{"compound": "perovskite modification of BaTiO3", "system": "(001) film at 0% biaxial strain, space group R3m, pseudocubic axes a ≤ b", "method": "DFT (LDA)", "remark": "the same calculation in PBEsol on the r2SCAN+rVV10 structure missed its lab check", "aa component of the electronic dielectric tensor": 6.27, "relative permittivity at optical frequencies for E ∥ b": 6.27, "electronic (ion-clamped) permittivity along c": 6.30}
{"compound": "substitutional Ga at a site 2.2 Å below the Ir(111) surface", "method": "RPBE on rescaled rev-vdW-DF2 geometries", "remark": "the same calculation in rev-vdW-DF2 missed its lab check on pure metals", "ΔE for host + GaH3(g) → host with Ga in place of one Ir + 3/2 H2(g) + Ir(s) [eV]": -1.70, "segregation energy E_seg with respect to the same type of site at a depth of 4.4 Å (negative if this site is favoured) [eV]": -0.40}
{"compound": "wurtzite AlN", "system": "Ge_Al–V_N complex, charge +2, atom: Al with 3 N at 1.83 to 1.85 Å, 2.1 Å from the defect", "method": "HSE06 ΔSCF on r2SCAN geometries", "remark": "such values missed their lab check, which had only other elements", "Al 2p core-level shift relative to the perfect crystal [eV]": 1.48}
{"compound": "amorphous In-Ga-Zn-O (In:Ga:Zn = 2:1:3)", "system": "O atom (bonded to 1 In, 1 Ga and 2 Zn; to 2 In and 2 Zn without the defect; 2.74 Å from the defect) at an O vacancy holding one H (charge +1; as H on metal; the missing O was bonded to 1 In and 2 Zn; nearest metals Zn at 2.0 Å, Zn at 2.2 Å, In at 2.5 Å, Zn at 3.0 Å and In at 3.1 Å)", "method": "LAK on r2SCAN geometries", "remark": "such values missed their lab check; a learned potential made the glass", "C_Q(¹⁷O) [MHz]": -2.20}
{"compound": "amorphous In-Ga-Zn oxide (In:Ga:Zn = 1:1:2)", "system": "Zn atom (neighbours O at 1.93, 1.96, 2.00 and 2.02 Å; nearest metal Zn at 2.92 Å; 3.73 Å from the defect) at interstitial H (charge +1; as a hydroxyl; nearest metals Zn at 2.2 Å, Zn at 2.4 Å, Zn at 2.5 Å, Ga at 2.5 Å and In at 2.7 Å)", "method": "DFT-r2SCAN", "remark": "such values missed their lab check; a learned potential made the glass", "⁶⁷Zn NMR quadrupolar coupling parameter C_Q [MHz]": -19.3, "electric-field-gradient (EFG) asymmetry η": 0.87}
{"compound": "bare Mo(110)", "system": "reaction HfCp(NMe2)3 → Hf(NMe2)3* + C5H5* (HfCp(NMe2)3 = (cyclopentadienyl)tris(dimethylamido)hafnium), 1.12 nm² cell, gas at 10 Pa", "method": "transition-state theory on r2SCAN+rVV10", "remark": "this method missed its lab check on sticking probabilities; a higher saddle may lie on the way; crowded by its periodic images; the saddle covers only part of the step; with estimated vibrations", "log10 of the prefactor of the reaction from the adsorbed state in s⁻¹ at 250 °C": 13.0, "decadic logarithm of the rate coefficient in s⁻¹ for reaction out of the adsorbed state at 250 °C": 5.2}
{"compound": "gas-phase dissociative electron attachment e⁻ + TiCp(OMe)3 → TiCp(OMe)2 + OCH3⁻", "method": "B2GP-PLYP-D3(BJ)//ωB97X-D3(BJ)", "remark": "not checked against measurements", "0 K thermochemical threshold energy [eV]": 2.25}
{"compound": "Al3Sc", "space_group": "Pm-3m, cubic", "system": "manganese on a scandium site at an antiphase domain boundary lying on (111), with a shift of 1/2[1-10]", "method": "DFT-r2SCAN", "m_Mn at the fault-plane nearest site [Bohr magnetons]": 3.44, "μ(Mn) far from the fault [Bohr magnetons]": 3.49}
{"compound": "freestanding Al2O3 thin film with (-201) surfaces and 4 cation layers derived from the bulk θ structure (C2/m)", "system": "indexed on a 11.8 × 2.9 × 5.6 Å cell, bare", "method": "PBEsol on r2SCAN+rVV10 geometries", "remark": "not checked against measurements; the film left that phase as it relaxed, and what it became depends on the search", "surface excess energy per unit area relative to the parent crystal, averaged over both sides [J m-2]": 1.331, "energy relative to the bulk α (corundum, R-3c) phase [meV per cation]": 521.5, "magnitude of the vacuum-level offset between the two faces [eV]": 0.00}
{"compound": "addition reaction WOF4 + BH3 → WH(BH2O)F4 in the gas phase", "method": "transition-state theory with Eckart tunneling on r2SCAN-D4//ωB97X-D3(BJ)", "remark": "not checked against measurements; overstated, as the saddle lies below the reactants; may be far slower at low pressure", "log₁₀ of the second-order rate constant (cm³ molecule⁻¹ s⁻¹) in the infinite-pressure limit at 100 °C": -12.0, "log₁₀ of the second-order rate constant (cm³ molecule⁻¹ s⁻¹) in the infinite-pressure limit at 200 °C": -12.2, "log₁₀ of the second-order rate constant (cm³ molecule⁻¹ s⁻¹) in the infinite-pressure limit at 300 °C": -12.3, "log₁₀ of the second-order rate constant (cm³ molecule⁻¹ s⁻¹) in the infinite-pressure limit at 400 °C": -12.4}
{"compound": "ligand redistribution SiCl(CH3)3(g) + SiH2Cl2(g) → SiCl2(CH3)2(g) + SiH2ClCH3(g)", "method": "PBE0-D3(BJ)//ωB97X-D3(BJ)", "remark": "not checked against measurements", "activation enthalpy at 298 K relative to the separated reactants on the singlet surface [kJ/mol]": 216.9}
{"compound": "amorphous InGaO_x (In/Ga = 1/1)", "system": "O atom (bonded to 2 In and 1 Ga; 2.80 Å from the defect) at an O vacancy (charge +2; the missing O was bonded to 2 In and 1 Ga; nearest metals In at 2.2 Å, In at 2.2 Å, Ga at 2.3 Å, Ga at 3.5 Å and Ga at 3.5 Å)", "method": "LAK on r2SCAN geometries", "remark": "such values missed their lab check; a learned potential made the glass", "C_Q(¹⁷O) [MHz]": 5.47}
{"compound": "H at an interstitial site in amorphous In-Zn oxide (In:Zn = 5:1 at. ratio)", "system": "174-atom sample no. 4", "method": "r2SCAN + transition-state theory", "remark": "a learned potential made the glass; the activation energy is too high, to judge by measurements", "log D (base 10, D in cm²/s) for the +1 charge state at 100 °C": -18.9, "log D (base 10, D in cm²/s) for the +1 charge state at 200 °C": -15.3, "log D (base 10, D in cm²/s) for the +1 charge state at 300 °C": -12.9, "log D (base 10, D in cm²/s) for the +1 charge state at 400 °C": -11.2}
{"compound": "the aqueous oxidation of the Ge-Ge bond of GeH2(GeH3)-GeH3 (a cluster model of germanium) by ClO⁻", "system": "3 further explicit waters, etchant at 1 mol/L, one-step oxidation", "method": "ωB97M-V/C-PCM//B3LYP-D4", "remark": "this method missed its lab check", "complexation free energy at 25 °C (reactant complex minus separated reactants) [kJ/mol]": 40.3, "Gibbs energy of the transition state relative to the separated reactants (2 Ge-O bonds form, Ge-Ge breaks and O-Cl breaks, 25 °C) [kJ/mol]": 121.2, "G(product complex) − G(separated reactants) at 25 °C [kJ/mol]": -295.7}
{"compound": "low-density a-InGaZnO4 (ρ = 5.53 g/cm³)", "system": "O atom (neighbours Ga at 1.88 Å (which has 4 O), Zn at 2.00 Å (4 O), In at 2.15 Å (6 O); 3.93 Å from the defect) at an O vacancy holding two H (charge 0; as two H on metals; the missing O was bonded to 1 Ga and 2 Zn; nearest metals Zn at 1.7 Å, Ga at 2.2 Å, Zn at 2.6 Å, Zn at 3.3 Å and Ga at 3.7 Å)", "method": "r2SCAN ΔSCF", "remark": "not checked against measurements; a learned potential made the glass; includes a lasting rearrangement of the glass", "O 1s chemical shift in binding energy, referenced to the average of all O sites in the defect-free film [eV]": -0.48}
{"compound": "α-quartz SiO2", "system": "Sn_Si–O_i complex, charge +1, spin 1/2, about C1 symmetry, nucleus: O with 1 O at 1.32 Å and 1 Si at 1.74 Å, 1.32 Å from the atom with the most spin", "method": "DFT-HSE06", "principal component of A(¹⁷O) with the smallest absolute value [MHz]": 34.4, "principal component of A(¹⁷O) with the second-largest magnitude [MHz]": 38.4, "oxygen-17 hyperfine interaction tensor eigenvalue farthest from zero [MHz]": -182, "core-polarization contribution to the ¹⁷O isotropic hyperfine coupling constant [MHz]": 58.7}